Within AM05, ordered Zn0.25Cd0.75S (space group No. 215) is found to have an alloy formation enthalpy from the F-43m parent compounds ZnS and CdS of 10.28 meV/atom.